Calculated properties

Calculations on the (113) surface of MgAg6Al3 (space group P21/m) with r²SCAN yield a work function of 4.52 eV.

Calculations on the CaCuSb(11-24) surface (space group P63/mmc, no. 194) with r²SCAN yield an ionization energy of 3.87 eV.